First-principles data

GGA-PBEsol gives the (10-10) surface of AuNiBi2 [P-3m1] (3.8 Å film) a density of states within about 0.2 eV of the Fermi energy of 0.244 states/eV per atom.

rVV10 predicts that an isolated sheet of titanium monotelluride [P4/nmm] (1 layer) has a density of states within about 0.2 eV of the Fermi energy of 0.983 states/eV per atom.

MVS gives AuCuSn3 [P-1] a density of states within about 0.2 eV of the Fermi energy of 0.405 states/eV per atom.

GGA-PBEsol predicts that a (101) film of TiAg (about 14 Å thick) has a density of states within about 0.2 eV of the Fermi energy of 0.784 states/eV per atom.

r²SCAN+SOC gives the (1 1 0) surface plane of Y2ZnAl [P4/mmm] (10.0 Å film) a density of states within about 0.2 eV of the Fermi energy of 0.848 states/eV per atom.

r²SCAN predicts that the (1 1 0) surface plane of Sn3Te [P4/mmm] (6.1 Å film) (remark: doubtful) has a density of states within about 0.2 eV of the Fermi energy of 0.528 states/eV per atom.

BEEF-vdW gives the (1 0 0) surface plane of LaRuCoB2 [I-4m2] (9.4 Å film) a density of states within about 0.2 eV of the Fermi energy of 0.518 states/eV per atom.

mBEEF predicts that a (10-10)-oriented film of TiTaAl (about 8 Å thick, with Cd for the outermost Al) has a density of states within about 0.2 eV of the Fermi energy of 0.935 states/eV per atom.

r²SCAN gives HfPdSi [P-62m] a density of states within about 0.2 eV of the Fermi energy of 0.358 states/eV per atom.

BEEF-vdW predicts that the (1 1 0) surface plane of TiAuZn2 [F-43m] (8.8 Å film) has a density of states within about 0.2 eV of the Fermi energy of 0.656 states/eV per atom.

GGA-PBEsol predicts that the (1 0 0) surface plane of AgCuSb [P4/nmm] (12.5 Å film) has a density of states within about 0.2 eV of the Fermi energy of 0.343 states/eV per atom.

GGA-PBEsol predicts that Pd4CuAl3 [P4/mmm] (remark: doubtful) has a density of states within about 0.2 eV of the Fermi energy of 0.321 states/eV per atom.

HSE gives the (0001) surface of Ag2CuAl2 [R-3m] (10.7 Å film) (remark: doubtful) a density of states within about 0.2 eV of the Fermi energy of 0.288 states/eV per atom.

r²SCAN gives BaPtZn [P-6m2] a density of states within about 0.2 eV of the Fermi energy of 0.344 states/eV per atom and a mean Fermi velocity ⟨vF⟩ of 5.730 10⁵ m/s.

r²SCAN predicts that the (0001) surface of Rh2Pd [P-3m1] (13.2 Å film) has a density of states within about 0.2 eV of the Fermi energy of 1.838 states/eV per atom.

GGA-PBEsol predicts that MnFe2Co2 [Fmmm] has a density of states within about 0.2 eV of the Fermi energy of 1.382 states/eV per atom, a spin polarization P close to the Fermi level of -18.51 % and a highest spin moment of any atom of 2.243 μB.

GGA-PBEsol gives CoPt2Ni3 [P3m1] a density of states within about 0.2 eV of the Fermi energy of 1.357 states/eV per atom, a spin polarization P close to the Fermi level of -71.45 %, a VRH shear modulus G of 110.5 GPa, a Young's modulus E in the Hill approximation of 288.0 GPa, a second-order elastic constant C11 of 431.1 GPa and a second-order elastic constant C12 of 173.3 GPa.

BEEF-vdW gives the (11-20) surface of W2C [P-31m] (7.8 Å film) a density of states within about 0.2 eV of the Fermi energy of 0.710 states/eV per atom.

optB88-vdW predicts that the (1 1 0) surface plane of ordered Zr2.5Ti0.5Zn2 [P4/mmm] (4.6 Å film) has a density of states within about 0.2 eV of the Fermi energy of 1.052 states/eV per atom.

r²SCAN+SOC predicts that Sc3RhIn3Sn2 [P-62m] has a density of states within about 0.2 eV of the Fermi energy of 0.350 states/eV per atom.

rMS-RPBEl gives the (1 1 0) surface plane of CaLaPdAu [F-43m] (5.1 Å film) a density of states within about 0.2 eV of the Fermi energy of 0.770 states/eV per atom.

r²SCAN predicts that Zr3SiN [Cmcm] has a density of states within about 0.2 eV of the Fermi energy of 0.433 states/eV per atom.

GGA-PBEsol predicts that the (10-10) surface plane of Ca2MgIn6 [P-3m1] (11.1 Å film) (remark: doubtful) has a density of states within about 0.2 eV of the Fermi energy of 0.403 states/eV per atom.

r²SCAN+SOC predicts that the (1 1 0) surface plane of Ta5Cu [C2/m] (9.6 Å film) has a density of states within about 0.2 eV of the Fermi energy of 0.883 states/eV per atom.

GGA-PBEsol gives TiNi3Zn2 [P4/mmm] a density of states within about 0.2 eV of the Fermi energy of 0.661 states/eV per atom, a VRH shear modulus G of 50.81 GPa, a Young's modulus E in the Hill approximation of 138.5 GPa, a second-order elastic constant C11 of 195.3 GPa, a second-order elastic constant C12 of 142.9 GPa and a second-order elastic constant C13 of 162.1 GPa.

SOGGA predicts that the (1 0 0) surface plane of Pt2CuZn [I4/mmm] (4.0 Å film) has a density of states within about 0.2 eV of the Fermi energy of 0.662 states/eV per atom.

vdW-DF3-opt1 predicts that the (1 1 0) surface plane of Ti8Nb [I4/mmm] (12.3 Å film) has a density of states within about 0.2 eV of the Fermi energy of 1.984 states/eV per atom.

HSE03 predicts that Ag2CuIn4 [C2/m] has a density of states within about 0.2 eV of the Fermi energy of 0.341 states/eV per atom.

DFT-LDA gives the (11-20) surface plane of ScCuIn [P63/mmc] (6.7 Å film) (remark: doubtful) a density of states within about 0.2 eV of the Fermi energy of 0.970 states/eV per atom.

OFR2 gives Sc2Hf2Co3 [R-3m] a density of states within about 0.2 eV of the Fermi energy of 0.440 states/eV per atom.

GGA-PBEsol predicts that the (1 1 0) surface plane of AuCu4 [I4/mmm] (5.8 Å film) has a density of states within about 0.2 eV of the Fermi energy of 0.353 states/eV per atom.

HSE gives a (100)-oriented film of LaAg4Al2 (about 10 Å thick (on the ordered crystal's own axes), with Au for the outermost Ag) (remark: doubtful) a density of states within about 0.2 eV of the Fermi energy of 0.396 states/eV per atom.